B3LYP-D4/C-PCM predicts that the second intermediate in the aqueous cleavage of the Zr-O bond of ZrF3-OSi(OH)3 (a cluster model of a silicate of Zr) by HCl (3 further explicit waters, etchant at 1 mol/L, its parts already together, a path on which the metal first binds the new group; at this point: with the bond whole and a new group other than water on the metal) has a Zr-O distance (bond to the leaving group) of 2.267 Å, a Zr-Cl distance (new bond) of 2.526 Å and an angle between the new bond and the bond to the leaving group of 84 degrees.
B3LYP-D4/C-PCM predicts that the second transition state of Zr-O bond breaking during aqueous etching of ZrO<sub>2</sub> with H<sub>3</sub>PO<sub>4</sub> (modeled by the Zr(OH)<sub>3</sub>-OZr(OH)<sub>3</sub> cluster) (3 further explicit waters, etchant at 1 mol/L, a path on which the metal first binds the new group; at this point: H transfer) has a Zr-O distance (bond to the leaving group) of 2.137 Å and a magnitude of the imaginary frequency of 951 cm-1.